Simulation summary

Formula	Space group	Method	Result	expt.
Ti<sub>6</sub>MoSn	Pm-3, cubic	DFT (PBEsol)	volume 16.7 Å3/atom	-
CsRbK2Cd4As4	C2/m	optB86b-vdW	calculated energy gap 0.00 eV	-
Sn<sub>2</sub>Ge<sub>2</sub>Te<sub>3</sub>Se<sub>5</sub>	P1, triclinic	DFT (PBEsol)	maximum zone-centre vibrational frequency of the computational cell 286.2 cm^-1; alloy formation enthalpy from the P-42c parent compounds SnGeSe<sub>4</sub> and SnGeTe<sub>4</sub> 5.488 meV/atom	-
tin disulfide	Pnnm, orthorhombic	HSE06 hybrid DFT	ρ<sub>calc</sub> 3.808 g/cm3; average distance from each atom to its closest neighbor 2.344 Å; a-axis lattice constant 5.312 Å; cell length b 6.982 Å; unit cell dimension c 4.299 Å; mean distance between the tin site and the 6 closest atoms 2.930 Å	SnS2 (P-3m1): density 4.5 g/cm³ (288 to 298 K)